According to GLLB-SC, AsISr$_{2}$ (space group R$\bar{3}$m) has a theoretical electronic band gap of 3.3 eV.
At the PET-OMat-S (machine-learned potential) level, Fe$_{3}$Ge$_{2}$Sn (space group P6/mmm) (remark: without LO-TO splitting) shows a highest Γ-point phonon frequency of 282 cm^-1.
At the PET-OMAD-S (machine-learned potential) level, CuGaC4P2N2 (space group Cmm2) (remark: doubtful: the cell and its end members may not have kept one structure) shows an energy relative to the composition-weighted average of CuGaC$_{4}$N$_{4}$ and CuGaC$_{4}$P$_{4}$ in their P$\bar{4}$3m forms of -38.01 meV per atom.
At the r2SCAN meta-GGA level, Al$_{2}$In$_{4}$N$_{3}$P$_{3}$ (space group C222) (using the Ga$_{4}$Al$_{2}$N$_{3}$P$_{3}$ cell parameters) shows an average nearest-neighbor distance of 2.052 angstrom and a mean In-site bond distance (CN = 4) of 2.225 angstrom.
According to r2SCAN meta-GGA, Ag$_{2}$PdY$_{3}$ (space group P4/mmm) (under 1 GPa pressure) has a unit cell dimension a of 3.551 angstrom, a lattice parameter c of 10.81 angstrom, a mass density of 7.175 g cm⁻³, an average nearest-neighbor distance of 3.072 angstrom, a distance from yttrium to the closest atom in its first coordination shell of 3.035 angstrom and a distance from yttrium to the furthest atom in its first coordination sphere of 3.700 angstrom.
At the PBEsol+D3(BJ) level, CuF$_{6}$GaK$_{2}$ (space group C2/m) shows a theoretical minimum direct band gap of 2.870 eV.
According to SCAN+rVV10, Sc$_{2}$Se$_{7}$Si$_{2}$ (space group C2/m) has a hole eff. mass (directional harmonic avg.) of 0.494 m0.
According to DD-r2SCANH, CaS$_{4}$Zn$_{3}$ (space group Amm2) has a theoretical electronic band gap of 3.7 eV.